We ran GGA-PBEsol on iron incorporated on the nickel sublattice (Fe_{Ni}) in InNiNb4C2 (P-6m2, hexagonal) (1 out of 4) and found that its substitution energy is 0.46 eV.
When W3Mo3Cr2N8 (P3m1) is calculated with HSE12, the density of states within about 0.4 eV of the Fermi level is 0.263 states/eV per atom.
We ran r²SCAN+rVV10 on a neutral tellurium antisite on the sulfur site (Te_{S}) (site 1 of 3) in ordered PbS0.75Te0.25 (Pm, monoclinic) (32 atoms per supercell) and found that its mean outward shift of the defect site's first shell of neighbours is 0.123 Å and its largest shift of a host atom is 0.270 Å.
When Ir2SbAsTe2 (P21, monoclinic) is calculated with r²SCAN0, the calculated band gap is 2.11 eV.
When La3AuAl3Si2 (P-62m) is calculated with MACE-MPA-0 (machine-learned potential), the energy of formation is -0.67 eV/atom.
We ran rev-vdW-DF2 on ruthenium incorporated on the copper sublattice (Ru_{Cu}) in CuC2N3 (Cmcm, orthorhombic) (1 out of 6) and found that its net spin moment of the cell is 3 μB and its largest spin moment on one atom is 2.171 μB.
When the (100) surface of MgCd2Zn2S5 (Imm2) (7.9 Å film) is calculated with r²SCAN, the ionization energy is 6.20 eV.
When La2Ir2RuNi (C2/m) is calculated with GGA-PBEsol, the energy of formation is -0.48 eV/atom.